Simulation summary

Within r2SCAN, CaMg2Ga2 [C2/m] is found to have an absorption of a small sphere in water (400 to 700 nm) of 14 μm²/μm³ and an absorption of a small sphere in water (700 to 1350 nm) of 6.3 μm²/μm³. tetragonal HfGeS [No. 129] was studied in r2SCAN, where its absorption of a small sphere in water (400 to 700 nm) equals 11 μm²/μm³ and its absorption of a small sphere in water (700 to 1350 nm) equals 6.9 μm²/μm³. CaPd2Al5 [Immm] was studied in r2SCAN, where its absorption of a small sphere in water (400 to 700 nm) equals 16 μm²/μm³ and its absorption of a small sphere in water (700 to 1350 nm) equals 5.1 μm²/μm³. Within r2SCAN, monoclinic Ag<sub>5</sub>Au<sub>5</sub>Zn<sub>2</sub> [No. 12] is found to have an absorption of a small sphere in water (400 to 700 nm) of 33 μm²/μm³ and an absorption of a small sphere in water (700 to 1350 nm) of 1.0 μm²/μm³.